First-principles data

[r2SCAN meta-GGA] cubic perovskite SrTaO3: net spin moment = 0.00 Bohr magnetons per atom
[r2SCAN+rVV10] KSi (I4_1/acd): net spin moment = 0.00 Bohr magnetons per atom
[r2SCAN meta-GGA] cubic AlF3, (110) facet: E_vac − E_VBM = 10.66 eV
[r2SCAN meta-GGA] rutile-type TaO2: shear modulus = 114 GPa, Young's modulus E = 301 GPa
[r2SCAN meta-GGA] MgRuO2(OH)2 (P6_3/m): formation energy from the elements = -1.53 eV/atom
[r2SCAN meta-GGA] CuAg5Zn4Ga2 (Pmm2): D_calc = 8.95 g/cc, energy above the convex hull of competing phases = 64 meV/atom, atomisation energy per atom = 2.48 eV/atom, N(EF) = 0.26 per eV per atom
[DFT (PBEsol)] HfZr2N3 (I4/mmm): D_calc = 9.56 g/cc, energy above the convex hull of competing phases = 21 meV/atom, N(EF) = 0.32 per eV per atom
[r2SCAN meta-GGA] FeCo4 (I4/m): lowest E_f (antisite pair) = 0.11 eV
[r2SCAN meta-GGA] IrSiP (Pmn2_1), (100) facet: surface energy per unit area = 1.79 J/m2
[r2SCAN+U] Mn8Sb16O33 (P1): volume per atom = 16.0 A^3/atom
[r2SCAN meta-GGA] Y4Hf6Ga2N5 (C2/m), (001) facet: surface energy per unit area = 1.24 J/m2
[r2SCAN+rVV10] Nd2ThAs3 (Immm): formation energy from the elements = -1.76 eV/atom
[HSE06 hybrid DFT] normal spinel Mg2SnO4 (Fd-3m): theoretical band gap Eg = 3.83 eV
[r2SCAN, from the Fermi surface] LaAl2 (P6/mmm): directionally averaged Drude plasma energy = 3.76 eV
[r2SCAN meta-GGA] CaPoO3 (R3c): net spin moment = 0.00 Bohr magnetons per atom
[r2SCAN+rVV10] KS9 (C2/c): formation energy from the elements = -0.23 eV/atom
[r2SCAN+rVV10] RbClO4 (P2_1/m): D_calc = 3.19 g/cc, energy above the convex hull of competing phases = 22 meV/atom, atomisation energy per atom = 3.01 eV/atom; vs measured: RbClO4 (Pnma): density 3.01 g/cm³
[r2SCAN meta-GGA] Zr2MnFeSi2 (Pmc2_1) (remark: the magnetic order is undecided): largest atom-resolved magnetic moment = 3.02 μ_B, saturation magnetic polarisation Js = 0.00 T, modulus of the electron spin polarization P(EF) = 0.00 %, lowest energy among non-FM spin configurations, referenced to FM = -2 meV per magnetic atom
[a learned potential (on structures that it relaxed and DFT didn't)] CaNi4Sn2 (I4/mcm), ion: C, by: interstitial, directions: 1: lowest barrier to long-range interstitial C migration from a machine-learned interatomic potential = 0.61 eV
[r2SCAN meta-GGA] LaF3 (P6_3/mmc): net spin moment = 0.00 Bohr magnetons per atom
[r2SCAN meta-GGA] In2SnTe (I-42d), (110) facet: E_vac − E_VBM = 4.65 eV
[r2SCAN+rVV10] Co2Sn3Te3 (P2_1/c): K0 = 83 GPa
[r2SCAN meta-GGA] LuCuS2 (P6_3mc): D_calc = 6.46 g/cc, atomisation energy per atom = 5.07 eV/atom
[HSE06, as a correction to r2SCAN+rVV10] Nb2Mo3O14 (Cm), (010) facet: E_vac − E_VBM (HSE06) = 9.44 eV, EA (HSE06, most stable surface) = 6.32 eV
[r2SCAN+rVV10] Ba3La5Ga12 (P-6m2): D_calc = 5.71 g/cc, atomisation energy per atom = 3.91 eV/atom
[HSE06 hybrid DFT] K2TiO2(O2) (C2/c): theoretical smallest direct band-gap energy Eg,dir = 5.09 eV
[r2SCAN meta-GGA] Mn2CoSn (Imm2): K0 = 101 GPa
[r2SCAN meta-GGA] Ti6Ru6OsAl (C2/m): net spin moment = 0.00 Bohr magnetons per atom
[r2SCAN meta-GGA] Li4Ca3Ge2N6 (C2/m), (20-1) facet: surface energy per unit area = 0.75 J/m2
[an optimally tuned hybrid with spin-orbit coupling] ZnGa2GeAsP3 (Cm): theoretical band gap Eg = 1.90 eV
[DFT (PBEsol)] ScCuSb (P63mc), (10-14) surface: surface energy per unit area = 1.20 J/m2
[r2SCAN+rVV10] IrP2O6 (C2/c): K0 = 49 GPa